First-principles data

Calculations on CuZn2InSe4 (I-42m) with r²SCAN yield an in-plane (ab) electron effective mass of 0.095 mₑ and an electron mass parallel to the c-axis of 0.11 mₑ.
With r²SCAN, we obtain for HfTiNi2Sn2 (Pm) an effective electron mass at 2° to the ab-plane normal of 0.66 mₑ and an effective mass of electrons in the plane perpendicular to that direction of 0.73 mₑ.